First-principles data

| Formula | Case | Theory | Remark | Harmonic vibrational frequency [cm⁻¹] | Morse-estimated fundamental ν01 [cm⁻¹] | Harmonic wavenumber ν̃ of the deuterated analogue (D instead of H) [cm⁻¹] |
|---|---|---|---|---|---|---|
| OH-terminated α-cristobalite SiO2(101) with 4.9 single Si-OH groups per nm² | band of the O-H stretch of OH bonded to Hf and Si (one mode per cell) at the reacting site before the step O-Hf(OMe)3* + H2O → O-Hf(OH)(OMe)2* + MeOH (earlier: Hf(OMe)4 monomer binds at O-H and loses OMe as MeOH), supercell cross-section 1.6 nm² | r2SCAN+rVV10 | such values missed their lab check in r2SCAN+rVV10 | 3684 | 3490 | 2681 |